Simulation summary

orthorhombic Pd2RuLa3 [Cmmm]
functional: r2SCAN meta-GGA
optical reflectivity R at 450 nm: 51 %
optical reflectivity R at 550 nm: 57 %
optical reflectivity R at 633 nm: 58 %
optical reflectivity R at 650 nm: 57 %

orthorhombic Nb5Si [Cmmm]
functional: r2SCAN meta-GGA
optical reflectivity R at 450 nm: 51 %
optical reflectivity R at 550 nm: 59 %
optical reflectivity R at 633 nm: 63 %
optical reflectivity R at 650 nm: 64 %

orthorhombic Ag3Cu2Pd3 [Immm]
functional: r2SCAN meta-GGA
optical reflectivity R at 450 nm: 53 %
optical reflectivity R at 550 nm: 58 %
optical reflectivity R at 633 nm: 61 %
optical reflectivity R at 650 nm: 62 %

Ac2IrTe [R-3m]
functional: r²SCAN+rVV10
optical reflectivity R at 450 nm: 40 %
optical reflectivity R at 550 nm: 31 %
optical reflectivity R at 633 nm: 40 %
optical reflectivity R at 650 nm: 40 %

monoclinic Ga2Ru3Zr2 [C2/m]
functional: r2SCAN meta-GGA
optical reflectivity R at 450 nm: 51 %
optical reflectivity R at 550 nm: 50 %
optical reflectivity R at 633 nm: 50 %
optical reflectivity R at 650 nm: 50 %

YPt3Ga2 [P6/mmm]
functional: r2SCAN meta-GGA
optical reflectivity R at 450 nm: 46 %
optical reflectivity R at 550 nm: 57 %
optical reflectivity R at 633 nm: 57 %
optical reflectivity R at 650 nm: 57 %

Zr3Pd2Cu [P4/mmm]
functional: r2SCAN meta-GGA
optical reflectivity R at 450 nm: 29 %
optical reflectivity R at 550 nm: 60 %
optical reflectivity R at 633 nm: 67 %
optical reflectivity R at 650 nm: 68 %

tetragonal In3Pd4Ti [P4/mmm]
functional: r2SCAN meta-GGA
optical reflectivity R at 450 nm: 55 %
optical reflectivity R at 550 nm: 59 %
optical reflectivity R at 633 nm: 58 %
optical reflectivity R at 650 nm: 57 %

Y2Ir5SnSi2 [P4/mbm]
functional: r2SCAN meta-GGA
optical reflectivity R at 450 nm: 41 %
optical reflectivity R at 550 nm: 50 %
optical reflectivity R at 633 nm: 57 %
optical reflectivity R at 650 nm: 58 %

trigonal Ga2Pd2TiMg [P-3m1]
functional: r2SCAN meta-GGA
optical reflectivity R at 450 nm: 46 %
optical reflectivity R at 550 nm: 51 %
optical reflectivity R at 633 nm: 55 %
optical reflectivity R at 650 nm: 54 %

orthorhombic Ga2Zn3Y3 [Cmcm]
functional: r2SCAN meta-GGA
optical reflectivity R at 450 nm: 45 %
optical reflectivity R at 550 nm: 51 %
optical reflectivity R at 633 nm: 56 %
optical reflectivity R at 650 nm: 57 %

monoclinic Ag2Sr2Ge [C2/m]
functional: r2SCAN meta-GGA
optical reflectivity R at 450 nm: 44 %
optical reflectivity R at 550 nm: 53 %
optical reflectivity R at 633 nm: 53 %
optical reflectivity R at 650 nm: 53 %